First-principles data

DFT (r2SCAN) run on rock-salt BaO [Fm-3m] finished: hole polaron binding energy (Fröhlich model) = 236 meV, binding energy E_b of the Frohlich electron polaron = 145 meV
DFT (r2SCAN) run on 24R-SiC (remark: One structure of this formula that might lie lower, SiC (a second form in space group R3m, with 98 atoms in its primitive cell), went uncalculated, so the energy above the hull may be too low) finished: energy above the convex hull = 0.0 meV atom⁻¹